Simulation summary

When one CH4 molecule in amorphous organosilicate dielectric (SiCOH) averaging 0.33 methyl groups per silicon atom (simulated as Si30C10O55H30) (bottleneck of one cell, d(center–nearest atom) = 1.53 Å in the unperturbed host, guest–host d_min = 2.12 Å for H···H) is calculated with rev-vdW-DF2 on r2SCAN+rVV10 geometries (remark: not checked against measurements; the glass is a bond-switching model; a lower path may be missing), the barrier to permeation (highest point of the easiest path through the glass, relative to the free gas) is 0.80 eV and the barrier to diffusion (highest point of the easiest path through the glass, relative to the lowest site) is 1.07 eV.
We ran RPBE on V_Ta-V_Si divacancy in Ta2Si (space group I4/mcm, tetragonal) (remark: the same calculation in r2SCAN missed its lab check on diffusion in compounds) and found that its effective formation energy (stoichiometric crystal at 300 °C) is 4.78 eV.
When the polar dissociation of an isolated Nb(NH2)2 molecule to Nb(NH2)⁺ and NH2⁻ by electron impact is calculated with CCSD(T)//ωB97X-D3(BJ) (remark: not checked against measurements), the thermochemical threshold energy at 0 K is 9.98 eV.
We ran r2SCAN on r2SCAN+rVV10 geometries on a Ta atom (bonded to 5 F, and to Si of the surface) of intact adsorbed TaF5 on unpassivated silicon (100) in the p(2×2) tilted-dimer structure (areal coverage of 0.85 per square nanometer) (remark: partly dissociated, with a bond stretched by over 18%) and found that its Bader charge of Ta (ground state) is 2.81 e.
We ran rev-vdW-DF2 on Al_ad on Rh(111) and found that its shortest bond from adsorbate Al to surface Rh is 2.42 Å.
We ran rev-vdW-DF2//r2SCAN+rVV10 on the reaction Si2H6(g) + H* → Si2H5* + H2(g) (exchange with a surface group; the molecule's Si atom gives one of its own H atoms to the leaving group, and takes the surface's) at a surface Ge atom on Ge(111) surface covered with adsorbed hydrogen (cell cross-section 1.25 nm² parallel to the surface) (remark: not checked against measurements) and found that its activation barrier (from the adsorbed state) is 2.03 eV, its transition-state energy (relative to the separated reactants) is 1.82 eV, its reverse barrier (from the adsorbed products) is 2.33 eV and its overall barrier (largest rise from any state to a later one, desorption included) is 2.03 eV.
When a single Pd atom adsorbed on free-standing pentagonal PdS2 monolayer is calculated with r2SCAN+rVV10, the most stable charge with Fermi level in mid gap is 0.00 e.
We ran r2SCAN meta-GGA on F_O in amorphous In-Zn oxide (In:Zn = 1:5) (charge -1, as a fluoride ion, with two electrons trapped near it, with F bonded to Zn at 1.95 Å, Zn at 2.10 Å, In at 2.16 Å) (remark: a learned potential made the glass; in a larger cell the conduction band may take its electrons) and found that its highest harmonic wavenumber of the defect's atoms, with the host held is 442 cm-1 and its Bader charge of that F is -0.81 e.